First-principles data

Compound & Symmetry & Case & Method & Remark & Electron affinity [eV] & experimental value \\
\hline
PbF4 & I4/mmm & sheet, 1 layer & PBE+D3(BJ) & - & 7.97 & - \\
rhombohedral InTe & R3m & 2D sheet, thickness of 3 layers & PBE+D3(BJ) & doubtful & 4.19 & - \\
monoclinic SnGeTe$_2$ & Cm & (010) slab, 4.3-Å-thick slab & HSE06 & - & 3.71 & - \\
ScAlO$_3$ perovskite & Pnma & (001) slab, 9.9-Å-thick slab & GGA-PBE & - & 2.82 & - \\
Bi$_3$Sb$_3$SeS$_2$Te$_6$ & - & 2D sheet & HSE06@PBE & doubtful & 3.78 & - \\
quartz-type GeO$_2$ & - & (0001) slab, 5.7-Å-thick slab & GGA-PBEsol & - & 6.05 & - \\
CuPt-ordered Ga$_2$PAs & R3m & (11$\bar{2}$0) slab, 6.0-Å-thick slab & LDA & - & 4.98 & - \\
cadmoselite (CdSe) & - & (11$\bar{2}$0) slab, 6.4-Å-thick slab & GGA-PBEsol & - & 4.07 & CdSe (P63mc): electron affinity = 4.95 eV (approximate value) \\
orthorhombic Cd$_3$SSe$_2$ & Imm2 & (010) slab, 6.4-Å-thick slab & GGA-PBEsol & - & 4.14 & - \\
aluminum trichloride & - & atomically thin sheet & HSE06@PBE & - & 1.79 & - \\
tetragonal PbSn$_4$Te$_5$ & I4/mmm & (110) slab, 6.4-Å-thick slab & RPBE & - & 3.30 & - \\
1T-SnSe2 & P-3m1 & sheet, 2 layers & HSE06@PBE & - & 5.15 & SnSe2 (P-3m1): electron affinity = 5.18 eV (n-type) \\
matlockite-type SrFBr & - & (100) slab, 4.2-Å-thick slab & GGA-PBEsol & - & 2.25 & - \\
cubic PtSnS & P2$_1$3 & (001) slab, 12.2-Å-thick slab & LAK & - & 4.36 & - \\
trigonal Al$_6$As$_5$P & P31m & (10$\bar{1}$0) slab, 18.1-Å-thick slab & HSE06 & - & 3.65 & - \\
Ge3Si & R3m & (11-20) surface, 9.8 Å film, hydrogen-capped & r²SCAN & - & 3.30 & - \\